First-principles data

We ran HSE on a neutral Ni vacancy (V_Ni) in Pd4NiAlP (P4/mmm) (pure-element reservoirs, 28-atom supercell) (remark: doubtful: it includes the strain energy of another functional's geometry) and found that its defect formation enthalpy ΔHf is 0.93 eV.